Calculated properties

formula & space group & system & theory & remark & result \\
\hline
Cu2CdSiSeS3 & Cm & Al on Si's site, in the growth that favours it most & r2SCAN with HSE06 band edges & - & formation energy in the 0 charge state with the Fermi level at the valence band maximum 1.44 eV; formation energy in the -1 charge state with the Fermi level at the valence band maximum 1.56 eV \\
zirconium molybdate & C2/m & O-site Cl, 4i site at (0.39, 0, 0.63) & r2SCAN+rVV10 with HSE06 band edges & - & ZPL energy for hole capture by the 0 charge state 3.38 eV; reorganization energy for hole capture by the q = 0 defect 0.99 eV; mean phonon energy E_ph for capture of a hole by the 0 charge state 83 meV; lower-bound estimate of the Huang–Rhys parameter S for hole trapping in charge state 0 11.9; classical hole capture barrier from the configuration coordinate diagram (initial charge 0) 1.43 eV; vertical emission energy for radiative hole capture by the 0 state 2.39 eV \\
Cu₂CdSiSe₄ & Pmn2₁ & Se-site vacancy, at (0.23, 0.16, 0.64) on the 4b Wyckoff position & HSE06 & further charges may be stable & transition level (+2/0) above E_v 0.25 eV; transition level (+2/0) below E_c 1.32 eV; transition level (0/-2) above E_v 1.56 eV; transition level (0/-2) below E_c 0.01 eV \\
wurtzite ZnTe & P63mc & interstitial Te & r2SCAN+rVV10 with HSE06 band edges & - & number of unpaired electrons per defect of charge +1 1; number of unpaired electrons per defect of charge 0 0.00; number of unpaired electrons per defect of charge -2 0.00 \\
LaRhGe₃ & I4mm & (001)-oriented surface, La-terminated, with Ge beneath and, on the other side, Rh-terminated, with 2 Ge beneath & r2SCAN & - & average surface energy 1.40 J/m^2; directionally averaged mean tensile surface stress f 0.4 N/m \\
OsSbSe & P2₁/c & neutral Os-site vacancy, Os-rich chemical potentials & r2SCAN & - & E_f 2.33 eV \\
RhAl₁₋ₓMnₓ (x = 0.75) & Pm3̄m & substitutionally disordered alloy & r2SCAN & - & average magnitude of the local Rh spin moment (atomic spheres) 0.13 Bohr magnetons; average magnitude of the local Mn spin moment (atomic spheres) 3.90 Bohr magnetons \\
Li8TaNb7O24 & R3 & (10-10) surface, ending in 4 O over Li4Nb4O4, from the bulk band edges & HSE06 & - & ionization potential (IP) 8.46 eV \\
Sr3Si4P6 & P21/m & (10-1) surface, ending in SrSi over 2 P, from the bulk band edges & HSE06 & - & electron affinity χ 2.05 eV \\
BiScO4 & Cmmm & Sc on Bi's site, in equilibrium with the phases into which the crystal would decompose & r2SCAN with HSE06 band edges & - & formation energy in the +2 charge state with the Fermi level at the valence band maximum 2.76 eV; formation energy in the +1 charge state with the Fermi level at the valence band maximum 3.30 eV; formation energy in the -1 charge state with the Fermi level at the valence band maximum 3.43 eV; formation energy in the -2 charge state with the Fermi level at the valence band maximum 4.54 eV \\
Fe₃Al₂Si₃ & P1̄ & (010)-oriented surface, Si-terminated, with Al beneath, from the bulk band edges & r2SCAN & - & ionization potential (IP) 4.65 eV \\
Ca₅MgTe₆ & C2/m & Te-site vacancy, 4i site at (0.26, 0, 0.74) & r2SCAN+rVV10 with HSE06 band edges & further charges may be stable & FWHM at 300 K of the luminescence from hole capture by a centre of charge +1 0.43 eV \\